First-principles data

When gaseous Ge(tBu)Cl3 (name: (tert-butyl)trichlorogermane) is calculated with ωB97M-V//ωB97X-D3(BJ), the Cl 3p share of the extra electron's orbital in the relaxed anion is 39 %, the Ge 4s share of the extra electron's orbital in the relaxed anion is 24 %, the Ge 4p share of the extra electron's orbital in the relaxed anion is 23 %, the C 2p share of the extra electron's orbital in the relaxed anion is 7 % and the root-mean-square radius of the extra electron's orbital in the relaxed anion is 2.2 Å.

We ran r2SCAN+rVV10 on isolated Sn atom on a suspended pristine 1H-MoS2 monolayer (at the transition state for crossing the sheet) and found that its distance from the sheet's mid-plane is 1.11 Å, its Bader charge of Sn is 0.97 e, its Hirshfeld moment of Sn is 0.00 μB, its net spin moment is 0 μB, its shortest Sn-S distance is 2.28 Å and its shortest Sn-Mo distance is 2.49 Å.

When the mean line of the regular Ga atoms inside the GaN in a stack of Al2SiO5 on (0001)-oriented GaN is calculated with HSE06 ΔSCF (remark: one small model of the interface), the difference of the Ga 2p binding energy from that of gaseous GaCl3 (the solid's counted from the valence band maximum of GaN, and the gas's from the vacuum level) is -11.12 eV.

We ran LDA on wurtzite AlN ((0001) film at +2% biaxial strain, single domain) (remark: not checked against measurements) and found that its piezoelectric constant d33,f of a clamped film (along its normal) is 6.71 pm/V.

When an interstitial H atom complexed with an interstitial H atom in rutile titanium(IV) oxide (charge +2, atom: O with 1 H at 0.98 Å and 3 Ti at 2.09 to 2.18 Å, 1.0 Å from the defect) is calculated with r2SCAN, the Bader charge of O (ground state) is -1.31 e and the change in the Bader charge of O (from the perfect crystal) is -0.14 e.

We ran optB88-vdW//rev-vdW-DF2 on the reaction NH2NH* → NH2N* + H* on Mo(321) (remark: not checked against measurements) and found that its reaction energy (each species adsorbed separately) is -0.63 eV.

When tricarbonyl(1,3-cyclohexadiene)ruthenium adsorbed on amorphous Al2O3 with 7.2 OH per nm² (coverage 0.90 per nm², intact) is calculated with r2SCAN+rVV10 (remark: one small patch, and a learned potential made the glass; the surface is metastable, as it has a lower form), the deformation energy of the surface is 0.13 eV, the deformation energy of the adsorbate is 0.04 eV, the interaction energy of the deformed adsorbate and surface is -1.10 eV and the nonlocal dispersion term of the adsorption energy is -0.57 eV.

We ran r2SCAN+rVV10 on monoclinic (P21/c) Hf0.5Zr0.5O2 with Sc on 6.25% of the cation sites and compensating vacancies on 1.56% of the O sites (clamped to the polar phase's (001) plane at -3% biaxial strain, in its own lowest orientation, one quasi-random Hf15Zr15Sc2O63 cell) and found that its mean Bader charge of Sc is 2.10 e, its mean Bader charge of Hf is 2.70 e, its mean Bader charge of Zr is 2.67 e and its mean Bader charge of O is -1.35 e.

We ran HSE06 on r2SCAN geometries on an O atom (bonded to 3 In and 1 Zn; 3.11 Å from the defect) at an O vacancy holding one H (charge -1; as H on metal; the missing O was bonded to 3 In and 1 Zn; nearest metals In at 1.9 Å, In at 2.2 Å, In at 2.2 Å, In at 2.4 Å and Zn at 2.9 Å) in amorphous mixed oxide of indium, gallium and zinc in the atomic proportions 4:2:3 (remark: such values missed their lab check; a learned potential made the glass; it may ionize in a larger cell; metals trap two of the electrons, and in HSE06 such forms are almost never as stable as charge +1) and found that its quadrupole coupling C_Q of ¹⁷O is 2.34 MHz.

We ran LAK on r2SCAN geometries on an In atom (bonded to 5 O; 3.45 Å from the defect) at interstitial H (charge -1; as H on metal; nearest metals Ga at 1.6 Å, Zn at 3.1 Å, Zn at 3.2 Å, Ga at 3.2 Å and Zn at 3.3 Å) in InGaZnO4 (amorphous, low density, 5.24 g/cm³) (remark: such values missed their lab check, which had only other elements; a learned potential made the glass; usually not the lowest form at this charge) and found that its quadrupole coupling C_Q of ¹¹⁵In is 236 MHz.

When the gas-phase reaction In(NEtMe) → In + NEtMe is calculated with CCSD(T)//PBE0-D3(BJ) (remark: not checked against measurements; spin-orbit coupling is treated only roughly), the bond dissociation enthalpy at 298 K is 246.7 kJ/mol.

We ran transition-state theory on optB88-vdW//r2SCAN+rVV10 on the reaction Hf(NMe2)4 → HfC8H24N4(H)* (in which the surface's O-H bond parts, with what it took from the surface in brackets; Hf(NMe2)4 = tetrakis(dimethylamido)hafnium) at a full inhibitor layer of aniline (bound by aniline + OH* → C6H6N* + H2O; 4.2 per nm²), less one molecule per cell, on a-HfO2 (6.7 OH/nm²) (1.19 nm² slab cell, gas phase at 10 Pa) (remark: not checked against measurements; from a constrained structure, not a true saddle; one patch of a glass that a learned potential made; the product can fall back, so it assumes a further step that takes 1 s; with estimated vibrations) and found that its log10 of the net rate per site in s⁻¹, ignoring competing reactions (150 °C) is -4.7, its log10 of the net rate per site in s⁻¹, ignoring competing reactions (250 °C) is -7.8 and its log10 of the net rate per site in s⁻¹, ignoring competing reactions (350 °C) is -9.9.